Computed values

- CH7N7O4 in Pc, No. 7, +1.5% isotropic strain within the (001) plane: rVV10 (remark: doubtful) average electron effective mass 6.90 m_e
- PbZrO3 in Amm2, +1.5% uniaxial strain along [001], other dimensions held: AK13 average electron effective mass 0.48 m_e
- Ga2Al5P4As3 in R3m, +1.5% biaxial strain in the (10-10) plane, other dimensions held: GGA-PBEsol (remark: doubtful) average electron effective mass 0.35 m_e
- chalcopyrite BeGeN2: GLLB-SC average electron effective mass 0.34 m_e